DFT results

| compound | case | functional | remark | Arrhenius activation energy of molecular desorption (250 °C) [eV] | log10 of the prefactor of molecular desorption in s⁻¹ (250 °C) | log10 of the rate constant of molecular desorption in s⁻¹ (150 °C) | log10 of the rate constant of molecular desorption in s⁻¹ (250 °C) | log10 of the rate constant of molecular desorption in s⁻¹ (350 °C) | log10 of the rate constant of molecular desorption in s⁻¹ (450 °C) |
|---|---|---|---|---|---|---|---|---|---|
| methylated a-SiO2 slab modeling SiOCH, bearing 2.8 Si-CH3 groups and 1.4 OH groups per nm² | bis(cyclopentadienyl)dihydridomolybdenum adsorbed, 1.45 nm² of surface per supercell | transition-state theory on r²SCAN+rVV10 | not checked against measurements; one patch of a glass that a learned potential made; the slab may have a lower form | 0.76 | 17.2 | 8.1 | 9.9 | 11.0 | 11.8 |